Simulation summary

1. R-type 2L-MoS2 in a sliding-induced stacking transition from AbA BcB to AbA CaC, under a vertical pressure of 1 GPa, sites lettered from the bottom, anions in capitals: r²SCAN+rVV10 (remark: not checked against measurements) a (constrained to the monolayer lattice constant a_ML) 3.171 angstrom, electrostatic potential step change (top − bottom, in vacuum) 139.7 mV, 2D ferroelectric polarization (half the magnitude of the out-of-plane dipole change per area on switching) 0.619 pC/m, barrier height along the sliding path 20.11 meV per unit cell, sliding energy barrier per unit area 2.309 meV/Å², ideal interlayer shear strength 635 MPa
2. van der Waals stack of 3 WSe2 monolayers in an AbA–BaB–AbA arrangement, sites lettered from the bottom, anions in capitals: rev-vdW-DF2 (remark: not checked against measurements) a (constrained to the monolayer lattice constant a_ML) 3.299 angstrom, interlayer binding energy per interface 23.03 meV/Å², out-of-plane potential difference (top minus bottom, in vacuum) 0.0 mV, vertical electric polarisation P_2D (upwards taken as positive) 0.000 pC/m
3. 4-layer WS2 with AbA BcB AbA BaB stacking, sites lettered from the bottom, anions in capitals: rev-vdW-DF2 (remark: not checked against measurements) a (constrained to the monolayer lattice constant a_ML) 3.170 angstrom, interlayer binding energy per interface 22.61 meV/Å², out-of-plane potential difference (top minus bottom, in vacuum) 0.1 mV, vertical electric polarisation P_2D (upwards taken as positive) 0.001 pC/m
4. a 5-layer stack of BN in Ab Bc Ab Bc Cb stacking, sites lettered from the bottom, anions in capitals: optB86b-vdW (remark: not checked against measurements) a (constrained to the monolayer lattice constant a_ML) 2.510 angstrom, interlayer binding energy per interface 25.49 meV/Å², out-of-plane potential difference (top minus bottom, in vacuum) 143.6 mV, vertical electric polarisation P_2D (upwards taken as positive) 1.271 pC/m